Simulation summary

With DFT-r2SCAN, we obtain for a Zn atom (bonded to 4 O; 3.72 Å from the defect) at interstitial H (charge +1; as a hydroxyl; nearest metals In at 2.5 Å, Ga at 2.5 Å, In at 2.6 Å, Ga at 3.0 Å and Ga at 3.0 Å) in amorphous In-Ga-Zn oxide (In:Ga:Zn = 1:2:1) (remark: such values missed their lab check; a learned potential made the glass; includes a lasting rearrangement of the glass) a QCC C_Q for Zn-67 of 11.8 MHz and an asymmetry parameter of the nuclear quadrupole interaction of 0.49. With DFT-r2SCAN, we obtain for a Zn atom (bonded to 4 O; 2.80 Å from the defect) at an O vacancy holding two H (charge +2; as one H on metal and a hydroxyl; the missing O was bonded to 2 In and 1 Ga; nearest metals Ga at 1.9 Å, In at 2.0 Å, In at 2.3 Å, Ga at 3.3 Å and Zn at 3.6 Å) in amorphous InGaZnO4 quenched at 3 K/ps (remark: such values missed their lab check; a learned potential made the glass) a QCC C_Q for Zn-67 of 25.1 MHz and an asymmetry parameter of the nuclear quadrupole interaction of 0.65. With LAK on r²SCAN geometries, we obtain for a Zn atom (bonded to 4 O; 3.58 Å from the defect) (the lower in coupling of 2 such) at interstitial H (charge -1; as H on metal; nearest metals Zn at 1.7 Å, Zn at 1.7 Å, Zn at 2.6 Å, Zn at 2.6 Å and Zn at 2.7 Å) in a-InZnO (In:Zn = 1:3) (remark: such values missed their lab check; a learned potential made the glass; usually not the lowest form at this charge; the sign means little, as η is near 1) a QCC C_Q for Zn-67 of -23.4 MHz. With LAK on r²SCAN geometries, we obtain for a Zn atom (bonded to 4 O; 2.76 Å from the defect) at an O vacancy holding two H (charge 0; as two H on metals; the missing O was bonded to 1 Ga and 3 Zn; nearest metals Ga at 1.9 Å, Zn at 2.0 Å, Zn at 2.0 Å, Zn at 2.3 Å and Ga at 3.4 Å) in non-crystalline In–Ga–Zn oxide with [In]:[Ga]:[Zn] = 1:3:6 (remark: such values missed their lab check; a learned potential made the glass) a QCC C_Q for Zn-67 of 37.1 MHz. With HSE06 on r²SCAN geometries, we obtain for a Zn atom (bonded to 4 O at 1.90 to 2.04 Å) in a-GaZnO (Ga:Zn = 1:5) (defect-free, quenched sample 1) (remark: such values missed their lab check; a learned potential made the glass) a QCC C_Q for Zn-67 of -20.1 MHz. With HSE06 on r²SCAN geometries, we obtain for a Zn atom (bonded to 5 O; 3.96 Å from the defect) at interstitial H (charge -1; as H on metal; nearest metals Zn at 1.7 Å, Zn at 1.7 Å, In at 2.7 Å, In at 3.0 Å and Zn at 3.0 Å) in a-InZnO (In:Zn = 1:5) (remark: such values missed their lab check; a learned potential made the glass; usually not the lowest form at this charge; the sign means little, as η is near 1) a QCC C_Q for Zn-67 of 20.3 MHz. Calculations on a Zn atom (bonded to 4 O; 3.50 Å from the defect) at an O vacancy (charge 0; the missing O was bonded to 1 In, 1 Ga and 1 Zn; nearest metals Ga at 1.4 Å, Zn at 1.5 Å, In at 2.8 Å, Ga at 3.3 Å and Zn at 3.5 Å) in non-crystalline In–Ga–Zn oxide with [In]:[Ga]:[Zn] = 1:1:4 with HSE06 on r²SCAN geometries (remark: such values missed their lab check; a learned potential made the glass; the sign means little, as η is near 1) yield a QCC C_Q for Zn-67 of -17.5 MHz. Calculations on a Zn atom (bonded to 3 O; to 4 O without the defect; 2.62 Å from the defect) at an O vacancy (charge 0; the missing O was bonded to 2 In and 2 Zn; nearest metals In at 1.7 Å, In at 2.2 Å, Zn at 2.2 Å, Zn at 2.6 Å and In at 3.4 Å) in non-crystalline In–Ga–Zn oxide with [In]:[Ga]:[Zn] = 4:2:3 with HSE06 on r²SCAN geometries (remark: such values missed their lab check; a learned potential made the glass) yield a QCC C_Q for Zn-67 of 55.2 MHz. With DFT-r2SCAN, we obtain for a Zn atom (bonded to 4 O at 1.89 to 2.07 Å) in non-crystalline In–Ga–Zn oxide with [In]:[Ga]:[Zn] = 2:1:1 (defect-free, quenched sample 2) (remark: such values missed their lab check; a learned potential made the glass) a QCC C_Q for Zn-67 of -14.7 MHz and an asymmetry parameter of the nuclear quadrupole interaction of 0.63. With HSE06 on r²SCAN geometries, we obtain for a Zn atom (bonded to 4 O at 1.94 to 2.14 Å) in amorphous In-Ga-Zn oxide (In:Ga:Zn = 5:1:6) (defect-free, quenched sample 3) (remark: such values missed their lab check; a learned potential made the glass) a QCC C_Q for Zn-67 of -25.8 MHz.